DFT results

| Crystal | Space group | Case | Functional | Remark | Result |
|---|---|---|---|---|---|
| single gas-phase pair of neutral Kr atoms | - | best candidate found for the electronic ground state | scalar-relativistic r2SCAN | - | HOMO energy at 1.3 Å -2.57 eV; HOMO energy at 1.4 Å -2.49 eV; HOMO energy at 1.5 Å -2.62 eV; HOMO energy at 1.6 Å -2.06 eV; HOMO energy at 1.8 Å -3.05 eV; HOMO energy at 2 Å -4.46 eV |
| AlMe2Cl adsorbed on AlN(10-10), with one OH on each top Al and one H on each top N | - | associative (non-dissociative) adsorption at 1.08 nm⁻² | ωB97M-V//r2SCAN+rVV10 | not checked against measurements; counts from the monomer, though the vapour can be largely dimers; the surface is metastable, as it has a lower form | adsorption energy E$_{ads}$ (negative = exothermic) -1.77 eV |
| CoSi | P2$_1$3 | randomly distributed Co vacancies, 3.1 defects per 100 lattice sites, i.e. 6% of the Co sublattice | PBEsol | - | ρ 6.62 g/cm3; ΔV/V$_0$ vs. the defect-free crystal with equal site count (uncertainty ≥ 0.5 percentage points) -1.0 % |
| single N-for-O substitution in amorphous-phase InGaZnO$_4$ | - | O site with Zn–O = 1.97 Å and In–O = 2.06, 2.20, 2.21 Å before defect formation | HSE06 | a learned potential made the glass; not checked against measurements, and a related check on crystals missed; one site in one model | reaction energy E$_r$ for occupying the vacant O site from ½N$_2$ (charge state going from 0 to -1, electron chemical potential at the CBM, negative if downhill) 0.66 eV; reaction energy E$_r$ for occupying the vacant O site from ½N$_2$ (charge state going from +2 to -1, electron chemical potential at the CBM, negative if downhill) 0.20 eV |
| gas-phase ionizing electron–WH$_2$Cl collision yielding Cl + WH$_2$⁺ + 2e with the ion in a rearranged structure | - | - | r2SCAN-D4//ωB97X-D3(BJ) | not checked against measurements | 0 K thermochemical limit for the reaction 12.94 eV |
| bare Ru(0001) | - | reaction AlMe2(OiPr) → AlMe(OiPr)* + Me* (AlMe2(OiPr) = isopropoxodimethylaluminium) at a full inhibitor layer of aniline (bound by aniline → C6H6N* + ½ H2; 1.9 per nm²), 1.57 nm² cell | r2SCAN+rVV10 | not checked against measurements | ΔE‡ relative to the separated reactants -1.46 eV; surface reaction barrier starting from the adsorbed state 0.59 eV; ΔE$_r$ for forming the adsorbed products from the non-interacting reactants -1.61 eV |
| interstitial Ni in amorphous SiO$_2$ | - | Fermi level in the centre of the gap | HSE06 on r2SCAN geometries | not checked against measurements; a learned potential made the glass | equilibrium charge state 1 e |
| a-InZnO (In:Zn = 5:1) | - | O atom (bonded to 4 In; 3.40 Å from the defect) at an O vacancy holding one H (charge +1; as H on metal; the missing O was bonded to 3 In and 1 Zn; nearest metals In at 2.0 Å, Zn at 2.5 Å, In at 2.6 Å, In at 2.8 Å and In at 3.0 Å) | r2SCAN | not checked against measurements; a learned potential made the glass; without the cell's charged background, about 0.2 eV higher per unit of positive charge; with the core hole its sign may differ | initial-state chemical shift of the O 1s binding energy from its mean in the defect-free film 0.25 eV; O 1s BE shift (initial state only, same atom, defective minus pristine) 0.04 eV |